r2SCAN ΔSCF on r2SCAN+rVV10 geometries gives an F atom (bonded to C, and to Hf of the surface) of intact adsorbed hexafluorobutadiene on hydroxylated monoclinic HfO2(-111), with 2.3 terminal OH and 2.3 bridging OH per nm² (coverage 0.76 per nm²) (remark: its lab check passed, but had no case like this; a bond of the surface opens) a core-level F 1s binding energy (from the vacuum level of the adsorbate-free surface, calibrated to one measured line) of 693.54 eV. r2SCAN ΔSCF on r2SCAN+rVV10 geometries gives an F atom (bonded to B; accepting an H bond from O; one of 3 alike) of intact adsorbed BF3 on OH-terminated amorphous Al₂O₃ (7.2 OH nm⁻²) (θ = 0.90 nm⁻²) (remark: its lab check passed, but had no case like this; one small patch, and a learned potential made the glass; the surface is metastable, as it has a lower form; a bond of the surface opens) a core-level F 1s binding energy (from the vacuum level of the adsorbate-free surface, calibrated to one measured line) of 691.34 eV. r2SCAN ΔSCF on r2SCAN+rVV10 geometries predicts that an F atom (bonded to 3 Mo of the surface; one of 2 alike) of reacted MoF6 (split into F4Mo (on Mo and O) and 2 × F (on Mo)) on (110) surface of molybdenum with a 2×1 superstructure of oxygen in threefold hollows at half-monolayer coverage (θ = 0.89 nm⁻²) (remark: its lab check passed, but had no case like this; other products may be lower) has a core-level F 1s binding energy (from the Fermi level, calibrated to one measured line) of 684.57 eV. r2SCAN ΔSCF on r2SCAN+rVV10 geometries predicts that an F atom (bonded to 2 Ti of the surface) of reacted F2 (split into 2 × F (on Ti)) on bare, unpassivated (101) surface of the anatase polymorph of TiO₂ (θ = 0.86 nm⁻²) (remark: its lab check passed, but had no case like this; other products may be lower) has a core-level F 1s binding energy (from the vacuum level of the adsorbate-free surface, calibrated to one measured line) of 690.24 eV. RPBE ΔSCF on r2SCAN+rVV10 geometries predicts that an F atom (bonded to C; F-C 1.38 Å; one of 2 alike) of intact adsorbed hexafluorobutadiene on pristine ruthenium (0001) substrate (θ = 0.99 nm⁻²) (remark: its lab check passed, but had no case like this) has a core-level F 1s binding energy (from the Fermi level, calibrated to one measured line) of 685.04 eV. HSE06 ΔSCF on r2SCAN+rVV10 geometries gives a surface F atom (bonded to Si; 0.9 Å below the surface's top heavy atom; one of 7 alike) of α-quartz SiO2(0001) with 9.7 F per nm² (remark: its lab check passed, but had no case like this) a core-level F 1s binding energy (from the vacuum level, calibrated to one measured line) of 693.46 eV. r2SCAN ΔSCF on r2SCAN+rVV10 geometries predicts that an F atom (bonded to C; F-C 1.38 Å; one of 2 alike) of intact adsorbed hexafluorobutadiene on pristine rhodium (111) substrate (θ = 1.01 nm⁻²) (remark: its lab check passed, but had no case like this) has a core-level F 1s binding energy (from the Fermi level, calibrated to one measured line) of 684.62 eV. r2SCAN ΔSCF on r2SCAN+rVV10 geometries gives an F atom (bonded to Mo; F-Mo 1.86 Å) of intact adsorbed MoF6 on pristine iridium (111) substrate (θ = 0.98 nm⁻²) (remark: its lab check passed, but had no case like this; partly dissociated, with a bond stretched by over 18%; a charge-transfer final state, so the main line may lie higher) a core-level F 1s binding energy (from the Fermi level, calibrated to one measured line) of 682.81 eV. r2SCAN ΔSCF on r2SCAN+rVV10 geometries gives an F atom (bonded to Si, and to Al of the surface) of intact adsorbed SiMe3F on clean NiAl(110) surface (θ = 1.08 nm⁻²) (remark: its lab check passed, but had no case like this; the hole is probably overscreened in this small cell) a core-level F 1s binding energy (from the Fermi level, calibrated to one measured line) of 686.94 eV. r2SCAN ΔSCF on r2SCAN+rVV10 geometries gives an F atom (in F6Mo; bonded to Mo; one of 3 alike) of reacted MoF6 (turned into F6MoO (with O from the slab, on In and Zn)) on OH-terminated amorphous InGaZnO₄ (6.9 OH nm⁻²) (θ = 0.86 nm⁻²) (remark: its lab check passed, but had no case like this; one small patch, and a learned potential made the glass; the surface is metastable, as it has a lower form; other products may be lower; less sure, as electrons probably drifted into a level that the hole pulls down) a core-level F 1s binding energy (from the vacuum level of the adsorbate-free surface, calibrated to one measured line) of 689.88 eV. HSE06 ΔSCF on r2SCAN+rVV10 geometries predicts that an F atom (in F5W; bonded to W; F-W 1.90 Å; one of 4 alike) of the adsorbed product of the step N-H* + WF6 → N-WF5* + HF on β-Si3N4(0001) with 6.0 NH2 and 6.0 NH per nm² (coverage 0.67 per nm²) (remark: its lab check passed, but had no case like this; the product may have lower forms) has a core-level F 1s binding energy (from the vacuum level of the adsorbate-free surface, calibrated to one measured line) of 688.35 eV. r2SCAN ΔSCF on r2SCAN+rVV10 geometries gives an F atom (in ClF, which has no bond to the surface; bonded to Cl) of reacted ClF3 (split into ClF (with no bond to the surface) and 2 × F (on Si)) on H–Si(111) (one Si–H bond per top-layer atom) (θ = 0.87 nm⁻²) (remark: other products may be lower; less sure, as electrons probably drifted into a level that the hole pulls down; a charge-transfer final state, so the main line may lie higher) a core-level F 1s binding energy (from the vacuum level of the adsorbate-free surface, calibrated to one measured line) of 689.53 eV. PBEsol ΔSCF on r2SCAN+rVV10 geometries gives an F atom (bonded to W, and to Ti of the surface; F-W 2.15 Å, F-surface Ti 1.94 Å) of intact adsorbed WF6 on clean C54-TiSi₂(001) slab (θ = 0.64 nm⁻²) (remark: its lab check passed, but had no case like this; the thin slab distorts; the surface is metastable, as it has a lower form; at best metastable, as a reacted form is lower) a core-level F 1s binding energy (from the Fermi level, calibrated to one measured line) of 684.65 eV. LAK ΔSCF on r2SCAN geometries gives an added F atom (bonded to 4 Ti at 2.23 to 2.31 Å; in the electrode's outer plane) at F on N's site (in the electrode's outer plane) in a stack of sandwich of non-crystalline HfO₂ between TiN(001) slabs (oxygen content raised by 5.2 atoms per nm²) (remark: atoms' shifts narrowly missed their lab check; one small model of the interface; the stack has a lower, rebuilt form; includes a wider rearrangement of the stack; atoms move off their sites; the oxide's binding energies are probably too high) a core-level F 1s binding energy (from the Fermi level, calibrated to one measured line) of 685.69 eV. r2SCAN ΔSCF on r2SCAN+rVV10 geometries gives an F atom (bonded to 3 W of the surface) of reacted HF (split into F (on W) and H (on W)) on pristine tungsten (110) substrate (θ = 0.88 nm⁻²) (remark: its lab check passed, but had no case like this; other products may be lower) a core-level F 1s binding energy (from the Fermi level, calibrated to one measured line) of 684.83 eV. HSE06 ΔSCF on r2SCAN+rVV10 geometries gives an F atom (bonded to P; one of 12 alike) of gaseous tetrakis(trifluorophosphine)platinum (Pt(PF3)4) (isolated molecule) (remark: its lab check passed, but lacked some of these elements) a core-level F 1s binding energy (from the vacuum level, calibrated to one measured line) of 693.88 eV and a core-level F 1s binding-energy shift (relative to F bonded to H in gaseous HF) of -0.43 eV. PBEsol ΔSCF on r2SCAN+rVV10 geometries gives an F atom (bonded to Si of the surface; one of 2 alike) of reacted XeF2 (split into Xe (on Ni) and 2 × F (on Si)) on bare NiSi(010), in the setting Pnma, whose b is the shortest axis (coverage 0.89 per nm²) (remark: its lab check passed, but had no case like this; the thin slab distorts; the surface is metastable, as it has a lower form; other products may be lower) a core-level F 1s binding energy (from the Fermi level, calibrated to one measured line) of 685.07 eV.